Calculated properties

second transition state (TS2) of In–Sb bond oxidation by H$_2$O$_2$ in water, InCl$_2$(H$_2$O)–SbH$_2$ InSb model cluster, 3 further explicit waters, etchant at 1 mol/L, multistep oxidation; at this point: Sb-O forms, In-Sb breaks and O-O breaks
functional: ωB97M-V/SMD//B3LYP-D4
Wiberg bond index (WBI) for the In-Sb bond to the departing group: 0.74
IAO net charge q(In) of the central atom: 1.00 e
intrinsic atomic orbital (IAO) charge of the departing antimony: 0.18 e